DFT results

With r²SCAN, we obtain for Mn5Ga6 in C2/m an elongation of the equilibrium crystal habit of 1.05, a flatness of the Wulff construction of 1.01, a largest {hkl} Wulff area fraction of 32 %, a weighted surface energy γ̄ (Wulff shape) of 1.162 J m-2, an energy of formation of a 5 nm nanocrystal of -0.040 eV per atom and a sphericity of the Wulff shape of 0.93.
With r²SCAN, we obtain for La$_{4}$B$_{6}$O$_{15}$ in C2/c an elongation of the equilibrium crystal habit of 1.398, a flatness of the Wulff construction of 1.3, a largest {hkl} Wulff area fraction of 36 %, a weighted surface energy γ̄ (Wulff shape) of 0.83 J m-2, an energy of formation of a 5 nm nanocrystal of -3.099 eV per atom and a sphericity of the Wulff shape of 0.86.
Calculations on CaHgO2 in R-3m with r²SCAN yield an elongation of the equilibrium crystal habit of 2.14, a flatness of the Wulff construction of 1, a largest {hkl} Wulff area fraction of 100 %, a weighted surface energy γ̄ (Wulff shape) of 0.48 J m-2 and an energy of formation of a 5 nm nanocrystal of -1.837 eV per atom.
Calculations on DyIrSi in Pnma with r²SCAN yield an elongation of the equilibrium crystal habit of 1.19, a flatness of the Wulff construction of 1.069, a largest {hkl} Wulff area fraction of 33 %, a weighted surface energy γ̄ (Wulff shape) of 1.51 J m-2, an energy of formation of a 5 nm nanocrystal of -0.948 eV per atom and a sphericity of the Wulff shape of 0.93.
Calculations on Ra$_{3}$MoN$_{4}$ in Pbca with r²SCAN yield an elongation of the equilibrium crystal habit of 1.09, a flatness of the Wulff construction of 1.17, a weighted surface energy γ̄ (Wulff shape) of 0.57 J m-2 and an energy of formation of a 5 nm nanocrystal of -0.809 eV per atom.
With r²SCAN, we obtain for NaLa2TaO6 in P21/c an elongation of the equilibrium crystal habit of 1.113, a flatness of the Wulff construction of 1.04, a largest {hkl} Wulff area fraction of 22 %, a weighted surface energy γ̄ (Wulff shape) of 1.04 J m-2, an energy of formation of a 5 nm nanocrystal of -3.236 eV per atom and a sphericity of the Wulff shape of 0.94.
With r²SCAN+rVV10, we obtain for chalcopyrite silver gallium disulfide an elongation of the equilibrium crystal habit of 1.15, a flatness of the Wulff construction of 1, a largest {hkl} Wulff area fraction of 39 %, a weighted surface energy γ̄ (Wulff shape) of 0.61 J m-2, an energy of formation of a 5 nm nanocrystal of -0.517 eV per atom and a sphericity of the Wulff shape of 0.93.
With r²SCAN, we obtain for Eu2MgGa3 in Cm an elongation of the equilibrium crystal habit of 1.15, a flatness of the Wulff construction of 1.06, a largest {hkl} Wulff area fraction of 19 %, a weighted surface energy γ̄ (Wulff shape) of 0.836 J m-2, an energy of formation of a 5 nm nanocrystal of -0.351 eV per atom and a sphericity of the Wulff shape of 0.94.